Calculated properties

Q: What does RPBE-D3//r2SCAN+rVV10 give for F2 over fluorinated m-HfO2(001) (7.6 F_br per nm²) (adsorbed as the whole molecule, 0.95 per square nanometre) (remark: not checked against measurements; one of several forms of this termination; the surface is metastable, as it has a lower form; at best metastable, as a reacted form is lower in r2SCAN+rVV10)?
A: The adsorption energy, defined as E(adsorbate/surface) − E(surface) − E(free adsorbate) is -0.04 eV.

Task: estimate the RPBE//rev-vdW-DF2 result for atomic F adsorbed on Ni/Si-terminated NiSi(010) (axes b < a < c) (remark: the same calculation in rev-vdW-DF2 missed its lab check).
Answer: energy of adsorption (negative = exothermic) -4.99 eV and formation energy (reference species: HF(g), H2(g)) -1.31 eV

Task: estimate the rev-vdW-DF2 result for dicobalt hexacarbonyl tert-butylacetylene adsorbed on bare Ru(0001) (adsorbed as the whole molecule, 0.63 per square nanometre) (remark: the same calculation in r2SCAN+rVV10 missed its lab check; partly dissociated, with a bond stretched by over 18%).
Answer: adsorption energy, defined as E(adsorbate/surface) − E(surface) − E(free adsorbate) -6.53 eV

Task: estimate the r2SCAN+rVV10//rev-vdW-DF2 result for Mo(CH2CHCH2)Cp(CO)2 adsorbed on Mo(110) precovered with 11.4 H per nm² (surface cell area 1.75 nm²) (remark: the same calculation in rev-vdW-DF2 missed its lab check on clean surfaces; an adsorbed state may be short-lived).
Answer: energy of adsorption (negative = exothermic) -3.87 eV

Q: What does ωB97M-V//r2SCAN+rVV10 give for N2O on a fluorinated bixbyite In2O3(111) slab with 10.1 surface F per nm² (adsorbed as the whole molecule, 0.56 per square nanometre) (remark: not checked against measurements; one of several forms of this termination)?
A: The adsorption energy, defined as E(adsorbate/surface) − E(surface) − E(free adsorbate) is -0.60 eV.

Q: What does vdW-DF2 give for AlH3(NEtMe2) adsorbed on bare Cu(111) (coverage 1.14 per nm², intact) (remark: the same calculation in r2SCAN+rVV10 missed its lab check; at best metastable, as a reacted form is lower in r2SCAN+rVV10)?
A: The adsorption energy, defined as E(adsorbate/surface) − E(surface) − E(free adsorbate) is -0.76 eV.

Task: estimate the RPBE-D3//r2SCAN+rVV10 result for C2H6 adsorbed on α-cristobalite SiO2(101) with 2.4 OSiMe3 and 2.4 OH per nm² (coverage 0.61 per nm², intact) (remark: not checked against measurements; one of several forms of this termination).
Answer: adsorption energy, defined as E(adsorbate/surface) − E(surface) − E(free adsorbate) -0.32 eV

Q: What does rev-vdW-DF2 give for Al(MeCp) adsorbed on Al/Sc-terminated Al3Sc(111) (remark: this method missed its lab check)?
A: The energy of adsorption (negative = exothermic) is -1.84 eV and the formation energy referenced to solid Al and gas-phase CH4 and H2 is 5.38 eV.

Task: estimate the optB88-vdW//rev-vdW-DF2 result for CH3I(ads) on CoSi(100) with Co/Si termination (remark: the same calculation in rev-vdW-DF2 missed its lab check).
Answer: energy of adsorption (negative = exothermic) -1.05 eV and formation energy (gas-phase references: CH4, HI, H2) -0.42 eV

Task: estimate the ωB97M-V//r2SCAN+rVV10 result for hexafluoroacetylacetone (enol) adsorbed on hydroxylated bixbyite Y2O3(111), with 3.1 bridging OH per nm² (coverage 0.52 per nm², intact) (remark: not checked against measurements; at best metastable, as a reacted form is lower in r2SCAN+rVV10).
Answer: adsorption energy, defined as E(adsorbate/surface) − E(surface) − E(free adsorbate) -2.77 eV

Q: What does rev-vdW-DF2 give for HfCl4(ads) on clean Au(111) (adsorbed as the whole molecule, 0.86 per square nanometre) (remark: the same calculation in r2SCAN+rVV10 missed its lab check; the real surface's reconstruction is left out)?
A: The adsorption energy, defined as E(adsorbate/surface) − E(surface) − E(free adsorbate) is -0.42 eV.

Q: What does RPBE-D3//r2SCAN+rVV10 give for AlMe2Cl adsorbed on bare α-Al2O3(1-102) (adsorbed as the whole molecule, 0.82 per square nanometre) (remark: not checked against measurements; counts from the monomer, though the vapour can be largely dimers)?
A: The adsorption energy, defined as E(adsorbate/surface) − E(surface) − E(free adsorbate) is -2.59 eV.